First-principles data

Ir5 Rh4 (001) (space group Immm), 5.7 Å thick film
functional: r2SCAN meta-GGA
density of states within about 0.2 eV of the Fermi level: 1.389 states/eV per atom

HfZrS6, sheet
functional: r2SCAN meta-GGA
highest zone-centre vibration of the computed cell: 541.5 cm⁻¹
energy of mixing from ZrS3 and HfS3 as such sheets: 0.751 meV/atom

Ge5 Ni1 Pt4 Ti5 (space group Cm), neutral vacant titanium site (site 3 of 5), 45-atom cell, chemical potentials of the pure elements
functional: DFT (PBEsol)
remark: doubtful
formation energy: 4.32 eV

Te4 Zr5 (space group I4/m), phosphorus substituting for tellurium, 1-in-12 replacement
functional: HSE06 hybrid DFT
density of states within about 0.4 eV of the Fermi level: 0.552 states/eV per atom

NbRh2Al (space group P4/mmm)
functional: DFT-LDA
density of states within about 0.2 eV of the Fermi level: 0.554 states/eV per atom
mean Fermi velocity: 5.637 10⁵ m/s

Cu2 Mg4 Zn1 (space group R-3m)
functional: DFT-LDA
calculated band gap: 0.00 eV

Ge1 O4 Sr2 (space group Ama2)
functional: M05-2X
calculated widest gap near the Fermi level: 8.010 eV
calculated gap between filled and empty levels: 8.010 eV

Nb1 Ru3 Si2 (space group P4/mmm)
functional: DFT-LDA
remark: doubtful
density of states within about 0.4 eV of the Fermi level: 0.566 states/eV per atom

Gd1 Pd2 Si1 (100) (space group Pnma), 3.7 Å thick film
functional: HSE06 hybrid DFT
work function: 2.50 eV

Ru2Co3Ni2 (space group R3m), (11-20) surface, 6.4 Å film
functional: r2SCAN meta-GGA
work function: 4.43 eV

Nb1 W1, (111)-oriented film, approximately 7 Å thick, with V on the outermost Nb sites
functional: r2SCAN meta-GGA
density of states within about 0.2 eV of the Fermi level: 0.668 states/eV per atom
spin polarisation near the Fermi level: 21.71 %
largest spin moment on one atom: 2.234 μB

Sn2S2SeTe (space group Pm)
functional: rev-vdW-DF2
formation energy: -0.31 eV/atom

Mo4 S5 Se2 Te1 (space group Pm), 2D sheet, 2L
functional: r²SCAN+D3(BJ)
electron effective mass: 0.52 m_e

Hf3 S4 Te2 (space group C2/m), 2D sheet, 2L
functional: r²SCAN+D3(BJ)
work function: 5.06 eV

Ga1 Ge1 Pt2 Sr1 (space group P4/nmm), neutral gallium interstitial, 30-atom cell, chemical potentials of the pure elements
functional: MS-B86bl
remark: doubtful: it includes the strain energy of another functional's geometry
formation energy: 1.34 eV

Lu1 S2 Tl1 (space group R-3m), indium substituting for thallium, 1-in-7 replacement
functional: r2SCAN meta-GGA
lattice constant a: 3.925 Å
lattice constant c: 22.54 Å
mean distance from the doped site to its 6 nearest neighbours: 3.212 Å
change in volume per atom: -0.222 %